First-principles data

According to PBE0, Bi4Sb4SeSTe10 (P1) (remark: doubtful: it includes the strain energy of another functional's geometry) has an energy of mixing from Bi2Sb2SeTe5 and Bi2Sb2STe5 in the Cm structure of -0.382 meV/atom.